First-principles data

Crystal	Symmetry	Case	expt.	Theory	Remark	Result
elementary step Mo(CH<sub>2</sub>CHCH<sub>2</sub>)<sub>2</sub>* + * → Mo(CH<sub>2</sub>CHCH<sub>2</sub>)(CH<sub>2</sub>CHCH)* + H* on Mo(110)	-	-	-	r2SCAN+rVV10//rev-vdW-DF2	the same calculation in rev-vdW-DF2 missed its lab check	forward barrier E<sub>a</sub>,fwd, referenced to the adsorbed reactant 0.68 eV
the reaction Ta((CH3)3CN)(N(CH3)2)2(NH)* → Ta((CH3)3CN)(HN(CH3)2)(N(CH3)2)N* on N-terminated ε-TaN(10-11)	-	-	-	RPBE//rev-vdW-DF2	this method puts whole depositions too far uphill	Δ<sub>r</sub>E for separately adsorbed species -0.20 eV
BAs	F-43m	substitutional Tl solute on the B site at a coherent (111) twin boundary, a rotation twin, charge 0	-	PBEsol on rescaled r2SCAN geometries (VASP)	not checked against measurements	E<sub>seg</sub> at the site nearest the fault plane, negative for binding -0.181 eV
K<sub>2</sub>Mg<sub>5</sub>Sn<sub>3</sub>	I4/mmm	r2SCAN structure	-	r2SCAN+SOC	-	product of bulk resistivity and electron mean free path for current along a, with constant mean free path 77.0 ×10⁻¹⁶ Ω m²; product of bulk resistivity and electron mean free path for current along c, with constant mean free path 871 ×10⁻¹⁶ Ω m²; ρλ product (constant mean free path, from the direction-averaged conductivity) 111 ×10⁻¹⁶ Ω m²
bare W(110)	-	reaction [S]* + Mo(NtBu)2(NMe2)2 → NMe2* + [S]Mo(NtBu)2(NMe2)* (Mo(NtBu)2(NMe2)2 = bis(tert-butylimido)bis(dimethylamido)molybdenum) at a full inhibitor layer of butanethiol (bound by BuSH → C4H9* + S* + ½ H2; 2.7 per nm²), 1.48 nm² cell	-	r2SCAN+rVV10	not checked against measurements; the separated products may be too high	ΔE<sub>r</sub> for non-interacting reactants going to non-interacting products 3.80 eV
ZrAl<sub>3</sub>	I4/mmm	(112) facet, outer planes as cut: Al2/Zr/Al/Al2 at depths of 0.0/0.6/0.7/1.3 Å, axes: 4.0 × 4.0 × 17.3 Å	ZrAl3 (phase not stated): work function = 3.31 eV (1400 K, approximate)	optB88-vdW//rev-vdW-DF2	not checked against measurements	workfunction 4.29 eV
α-cristobalite SiO<sub>2</sub>(101) at a coverage of 4.9 F/nm²	-	recoil ejection of SiF from the surface, kick along the outward normal to the group SiF as a whole, which has 3 Si-O bonds to the surface and whose Si lies 1.45 Å below the highest atom, 1.63 nm² cell at 0 K	-	r²SCAN	not checked against measurements	neutral SiF removal energy at frozen geometry 16.16 eV
clean Cu(111) surface	-	surface Cu atom (bonded to 9 Cu, and to Cl of the adsorbate; 0.1 Å above the adsorbate-free surface's top heavy atom; one of 4 alike) beside reacted Al2Cl6 (split into Al2Cl5 (on Cu) and Cl (on Cu)), coverage 1.14 per nm²	-	RPBE ΔSCF on r2SCAN+rVV10 geometries	its lab check passed, but had no case like this; other products may be lower	binding energy of the Cu 2p3/2 photoemission line (zero at the Fermi level, calibrated using one measured line) 932.56 eV; XPS chemical shift of Cu 2p3/2 from the substrate component -0.25 eV
amorphous InGaZnO_x (In/Ga/Zn molar ratio 1/2/1)	-	In atom (neighbours O at 2.10, 2.16, 2.21, 2.22, 2.25 and 2.34 Å; nearest metal Zn at 2.92 Å; 2.89 Å from the defect) at interstitial H (charge 0; as H on metal; nearest metals Zn at 1.7 Å, Ga at 2.5 Å, Ga at 2.8 Å, Ga at 2.9 Å and In at 2.9 Å)	-	r²SCAN	a learned potential made the glass; this method's Ga and In couplings were 30 to 70% too small in two measured radicals; the isotropic part lacks core polarization; this form is never the stable one in HSE06	Fermi contact term for ¹¹⁵In -27.0 MHz; A<sub>min</sub>(¹¹⁵In) (hyperfine principal value of smallest magnitude) -25.8 MHz; principal ¹¹⁵In hyperfine coupling constant of intermediate magnitude -26.8 MHz; principal value of A(¹¹⁵In) with the largest magnitude -28.4 MHz
gaseous CHF2CF2	-	name: 1,1,2,2-tetrafluoroethyl radical	-	ωB97M-V//ωB97X-D3(BJ)	-	C 2p character of the orbital vacated on vertical ionization 55 %; F 2p character of the orbital vacated on vertical ionization 30 %; C 2s character of the orbital vacated on vertical ionization 8 %; proportion of the orbital vacated on vertical ionisation lying outside the occupied shells of the free atoms 6 %; RMS radius of the vertically ionized orbital 1.3 Å
β-Si<sub>3</sub>N<sub>4</sub>(0001) (NH<sub>2</sub>: 6.0 nm⁻², NH: 6.0 nm⁻²)	-	band of the scissor of NH2 bonded to two Si (one mode per cell) at the reacting site after the step N-MoCl4* + NH3 → N-MoCl3(NH2)* + HCl (earlier: MoCl5 binds at N-H and loses Cl as HCl; one surface proton had also moved), 1.5 nm² cell	-	PBEsol	not checked against measurements; the product may have lower forms	I<sub>IR</sub> per cell (E ⊥ surface) 17 km/mol
single K atom on free-standing ML 1T-PtSe<sub>2</sub> with a top-bottom Se vacancy pair at the shortest possible separation	-	-	-	rev-vdW-DF2 on r2SCAN+rVV10 geometries	not checked against measurements	permeation barrier across the sheet, referenced to the landing site 2.52 eV
C2H6 adsorbed on Al-terminated Al3Ta(110)	-	-	-	r2SCAN+rVV10//rev-vdW-DF2	the same calculation in rev-vdW-DF2 missed its lab check on binding energies	harmonic-oscillator adsorption free energy at 10 Pa, 200 °C 0.73 eV; harmonic-oscillator adsorption free energy at 10 Pa, 300 °C 0.92 eV; harmonic-oscillator adsorption free energy at 10 Pa, 400 °C 1.09 eV
HfN	Fm-3m	Co migration by the interstitial mechanism	-	r²SCAN	-	Bader charge on Co at the saddle point -0.01 e; transition-state cobalt magnetic moment 0.0 Bohr magnetons; saddle-point relaxation volume 15.9 Å3; closest Co-N contact in the saddle-point configuration 1.90 Å; closest Co-Hf contact in the saddle-point configuration 2.13 Å
LiNbO<sub>3</sub>	R3c	(01-12) facet, LiNbO3-type structure, 18.7 Å slab, relaxed in the 1×1 cell, cut between atomic planes 0.98 Å apart, with Li outermost on one side and O on the other, on the side cut with Li outermost, for the outermost Li atom	-	r²SCAN	may depend on the slab's thickness	z − z<sub>bulk</sub> (z along the outward surface normal) -0.18 Å; lateral atomic relaxation from the bulk-truncated position 0.36 Å; net Bader charge 0.91 e; shortest Li-O interatomic distance 1.868 Å
gaseous ScFCl2	-	name: dichlorofluoroscandium	-	binary-encounter-Bethe (BEB) theory on Hartree-Fock orbitals with an ωB97M-V threshold	not checked against measurements; Hartree-Fock's electronic state may differ from DFT's	peak total electron-impact ionisation cross-section 9.91 Å²; position of the maximum in the electron ionisation cross-section 78 eV
aqueous cleavage of the Si-N bond of Si(OH)3-NHSiH3 (a cluster model of silicon nitride) by H2O2 (keeping its O-O bond)	-	3 further explicit waters, etchant at 1 mol/L, an alternative to the lowest path found, associative path	-	ωB97M-V/SMD//B3LYP-D4	this method missed its lab check; ωB97M-V's Si-N barriers are far below those from measured etch rates	overall free-energy barrier ΔG‡ (25 °C, largest climb from the reactants or any earlier minimum) 100.6 kJ/mol
F in place of O at the 180° domain wall on (010) in polar orthorhombic (Pca21) HfO2	-	with the tetragonal pattern reversed and the polar layers in register, which is locally Pbca, charge +1, defect at (0.25, 0.75, 0.25) of the non-polar parent's cell, 3-fold O site, one defect per 53 Å² of wall	-	LDA on r2SCAN+rVV10 geometries	not checked against measurements; uncorrected for its images' field, which can attract the wall	trapping energy of the defect at the domain wall, positive if attractive 0.001 eV; magnitude of ΔE between the domains on either side of the wall 0.000 eV
Ga- and Nb-codoped o-HfO<sub>2</sub> (Pca2₁), Ga at 12.5% and Nb at 12.5% of the cation sublattice	-	stress-free, one quasi-random Hf24Ga4Nb4O64 cell, uniform polarization reversal with oxygen crossing the cation planes, through Pbcm	-	PBEsol	the same calculation in r2SCAN+rVV10 missed its lab check; real films switch at far lower fields	intrinsic coercive field from the maximum slope of the switching path, forward 14.2 MV/cm; homogeneous-switching coercive field from the path's steepest slope, backward 13.3 MV/cm
anatase-type TiO<sub>2</sub> doped with 1 Ti-site Ca and 2 O-site F per 8 formula units	-	lowest arrangement found, stress-free, space group P-42m, the ideal anatase cell's axes a ≤ b	-	LDA	not checked against measurements	unit-cell edge length a 3.751 Å; lattice constant b 3.751 Å; lattice parameter c 10.201 Å; V/f.u. 35.89 Å3
one Kr atom on free-standing pristine hexagonal bilayer SiO2	-	-	-	HSE06-D3(BJ) on r2SCAN+rVV10 geometries	r2SCAN+rVV10 missed its lab check on the few such cases measured; partly strain, at r2SCAN+rVV10's lattice constant	E<sub>TS</sub> − E<sub>sheet</sub> − E<sub>gas</sub> for permeation 1.86 eV; energy difference between the permeation transition state and the physisorbed state 2.01 eV; maximum energy along the penetration path relative to the in-pore well 1.48 eV
C11b MoSi<sub>2</sub>	-	B<sub>Si</sub> center	-	PBEsol	not checked against measurements	minimum principal component of the elastic dipole tensor (positive = expansive) -9.3 eV; middle principal value of the elastic dipole tensor P<sub>ij</sub> (positive = expands the crystal) -9.3 eV; largest principal value of the elastic dipole tensor (positive for lattice expansion) -4.2 eV
amorphous ternary oxide containing indium and gallium in a mole ratio of 1 to 5	-	Ga atom (bonded to 4 O; 2.51 Å from the defect) at interstitial H (charge +1; as a hydroxyl; nearest metals Ga at 2.3 Å, Ga at 2.4 Å, Ga at 2.5 Å, Ga at 2.8 Å and Ga at 3.4 Å)	-	LAK on r2SCAN geometries	such values missed their lab check; a learned potential made the glass; includes a lasting rearrangement of the glass; the sign means little, as η is near 1	⁷¹Ga quadrupole coupling C_Q (eQV_zz/h) -14.1 MHz
amorphous InGaZnO_x (In/Ga/Zn molar ratio 4/1/1)	-	Ga atom (bonded to 5 O at 1.90 to 2.07 Å), defect-free, quenched sample 4	-	HSE06 on r2SCAN geometries	such values missed their lab check; a learned potential made the glass	⁷¹Ga quadrupole coupling C_Q (eQV_zz/h) -11.8 MHz
diamond cubic Si	Fd-3m	Mn<sub>i</sub> center, charge +1, spin 2, about C3v symmetry, nucleus: Si with 4 Si at 2.35 to 2.43 Å and 1 Mn at 2.78 Å, 2.78 Å from the atom with the most spin, mean of 3 alike	-	PBEsol on HSE06 geometries	-	site spin magnetisation (Voronoi-cell integration) 0.012 electrons
amorphous InGaZnO_x (In/Ga/Zn molar ratio 1/1/4)	-	O atom (bonded to 1 In and 3 Zn; 3.70 Å from the defect) at interstitial H (charge +1; as a hydroxyl; nearest metals Zn at 2.5 Å, Zn at 2.5 Å, Zn at 2.6 Å, Zn at 2.7 Å and Ga at 3.2 Å)	-	HSE06 on r2SCAN geometries	such values missed their lab check; a learned potential made the glass	¹⁷O NMR quadrupolar coupling parameter C_Q 1.67 MHz
InGaZnO4	P2/m	Fe on Ga's site, with its cations ordered, net spin 4 μB at charge +1 and 5 μB at charge 0	-	r²SCAN	this method missed its lab check	(+1/0) defect level above the top of the valence band 0.40 eV; (+1/0) defect level below the bottom of the conduction band 1.39 eV
OH-terminated amorphous HfO<sub>2</sub> (6.7 OH nm⁻²)	-	tetrakis(ethylmethylamido)hafnium adsorbed on a full inhibitor layer of aniline (bound by aniline + OH* → C6H6N* + H2O; 4.2 per nm²), 1.19 nm² cell, gas at 10 Pa	-	transition-state theory on HSE06-D3(BJ)//r2SCAN+rVV10	not checked against measurements; crowded by its periodic images; one patch of a glass that a learned potential made; with estimated vibrations	log10 of the equilibrium fractional coverage by the intact molecule at 250 °C, ignoring reactions -8.9
m-ZrO<sub>2</sub>	-	Si<sub>Zr</sub> center, net spin 1 μB at charge +1 and 0 μB at charge 0, in a metastable form at charge 0	-	DD-r2SCAN	it has rearranged away from the named sites	mass-weighted lattice relaxation ΔQ between the +1 and 0 charge states 2.81 amu^½ Å; maximum ionic displacement between the +1 and 0 charge states 0.22 Å
reaction Ir(acac)* → Ir* + acac* on Ir(211)	-	acac: acetylacetonate	-	harmonic transition-state theory on RPBE//rev-vdW-DF2	the saddle is mainly another motion than the bond's breaking	decadic logarithm of the forward rate coefficient in s⁻¹ at 200 °C 7.0; decadic logarithm of the forward rate coefficient in s⁻¹ at 300 °C 8.1; decadic logarithm of the forward rate coefficient in s⁻¹ at 400 °C 8.8; common logarithm of the rate constant of the back reaction in s⁻¹ per site, at 300 °C and unit coverages 6.0
SiO2 on Si(001) (model 3)	-	Si atom (bonded to 1 H at 1.47 Å, 2 O at 1.62 to 1.76 Å and 1 Si at 2.31 Å; bonded to the added H; 0.2 Å into the Si from the interface) at interstitial H (charge +1; 0.5 Å into the amorphous SiO2 from the interface) in a stack	-	HSE06 ΔSCF	atoms' shifts narrowly missed their lab check; one small model of the interface; includes a wider rearrangement of the stack; the frozen core made Si's shifts 12% too large in test molecules	Si 2p binding energy shift with respect to the same atom without the defect 0.65 eV
hydroxylated anatase TiO<sub>2</sub>(001) with 4.7 singly coordinated OH per nm², after adsorbing 4.7 HF per nm²	-	removal of one surface atom as TiF4(g), 1.28 nm² cell	-	HSE06//r2SCAN+rVV10	not checked against measurements; a rebuilt layer, which a real surface needn't reach; an upper bound	energy cost of removal at the easiest site found, with any ligands abstracted from the surface 2.74 eV